Calculated properties

formula & space group & theory & lattice constant a [Å] & lattice constant b [Å] & lattice constant c [Å] \\
\hline
Y3Hf3CoHg2 & Amm2 & DFT-PBEsol & 3.474 & 14.24 & 8.245 \\